At the HSE06 level, Zn3CuCa2 (No. 166) shows an atomic volume of 20.1 Å³ per atom.
At the r2SCAN level, Nb4Ta3 (No. 139) (-0.75% biaxial strain in the (110) plane) shows an a-axis length of 3.309 Å, a lattice constant c of 22.92 Å, a theoretical density of 12.10 g/cm3, a mean nearest-neighbour (NN) spacing of 2.836 Å, a shortest bond length from Nb to its first coordination sphere of 2.829 Å and a first-shell Nb bond distance (max.) of 2.878 Å.
According to HSE06, alpha-PbO (No. 129) has a computed E_g of 1.91 eV. In the lab, it shows a band gap of 1.9 eV (litharge (α, tetragonal)).
At the PBEsol level, GaIn3N3Sb (No. 6) shows an elastic Debye temperature θ_D of 268.9 K.
At the LDA level, Nb3WSSe7 (No. 156) (remark: doubtful: it includes the strain energy of another functional's geometry) shows an enthalpy of formation of -0.85 eV/atom.
According to SG4, SnBaO3 (No. 65) (on the lattice of BaTiO3) has a computed direct band gap of 2.627 eV. Experiment gives unstrained SnBaO3 (cubic perovskite, Pm-3m) a smallest direct gap of 3.5 eV (approximate).
At the vdW-DF-C09 level, Al7Ti (No. 225) shows an atomic volume of 16.2 Å³ per atom.
At the v2-sregTM level, ordered SrZnGe0.5Sn0.5 (No. 187) shows a density of electronic states g(E) within roughly 0.2 eV on either side of the Fermi level of 0.279 states/eV per atom.
At the MN15-L level, antifluorite Li2O shows a computed direct band gap of 5.771 eV.
At the MACE-MPA-0 (machine-learned potential) level, LaK2RbCl6 (No. 146) shows a G_Hill of 4.05 GPa, an isotropic Young's modulus in the Voigt–Reuss–Hill (VRH) scheme of 10.91 GPa, a stiffness matrix element C11 of 20.80 GPa, a stiffness matrix element C12 of 12.83 GPa, a stiffness matrix element C13 of 9.08 GPa and a stiffness matrix element C33 of 11.99 GPa.
At the DD-PBE0 level, GaCsS2 (No. 5) (on the lattice of CsGaSe2) shows a computed direct band gap of 5.171 eV.
According to r2SCAN, Sc3As2S (No. 71) (-2% biaxial strain in the (100) plane) has an a-axis length of 3.858 Å, a unit-cell edge length b of 5.286 Å, a lattice constant c of 11.21 Å, a theoretical density of 4.602 g/cm3, a mean nearest-neighbour (NN) spacing of 2.643 Å and a shortest bond length from Sc to its first coordination sphere of 2.643 Å.
According to HSE06+D3, ZnAsS3 (No. 12) (+1% biaxial strain in the (001) plane) has an a-axis length of 6.133 Å, a unit-cell edge length b of 10.63 Å, a lattice constant c of 6.892 Å, a theoretical density of 3.668 g/cm3, a mean nearest-neighbour (NN) spacing of 2.238 Å and a shortest bond length from Zn to its first coordination sphere of 2.572 Å.
At the SCAN level, MgAgCaSi2 (No. 119) (on the lattice of CaAgZnSi2) shows a computed E_g of 0.00 eV.
At the r2SCAN level, ZnAg6Al (P-6m2) shows a density of electronic states g(E) within roughly 0.2 eV on either side of the Fermi level of 0.308 states/eV per atom.
At the PBE0 level, CsRbCa2Sb2 (P4mm) shows a computed direct band gap of 2.932 eV.
According to PBEsol, In3GaP3As (Cm) has a lowest q = 0 optical phonon frequency ν_opt (minus sign if imaginary) of 47.11 cm⁻¹.
According to HSE03+SOC, Cd2GeSiSb4 (I-4) has a computed direct band gap of 0.147 eV.
According to LDA, ordered InP0.2As0.8 (No. 44) (remark: doubtful: it includes the strain energy of another functional's geometry) has an enthalpy of formation of -0.19 eV/atom.
At the r2SCAN level, Ru2LaSiAs (No. 107) (-1% biaxial strain in the (001) plane) shows an ε_zz (z normal to the (001) plane) of 1.010 %.
At the r²SCAN+D3(BJ)-ATM level, Zn7Se2S4Te (No. 8) shows a reciprocal of the direction-averaged inverse hole effective mass of 0.394 mₑ and an excess enthalpy over a mechanical mixture of Imm2 Zn7Se6Te and Imm2 Zn7S6Te of 5.059 meV/atom.
At the HSE06 level, GaMn2Ge (No. 225) (remark: without LO-TO splitting) shows a highest phonon wavenumber at q = 0 (without LO–TO splitting) of 156 cm⁻¹.
At the M06-SX level, Cs2AsCl5 (No. 107) (on the lattice of Fr2AsCl5) shows a computed E_g of 4.53 eV.
According to LDA, PtTa3Hf2 (No. 166) (remark: doubtful: it includes the strain energy of another functional's geometry) has an enthalpy of formation of -0.33 eV/atom.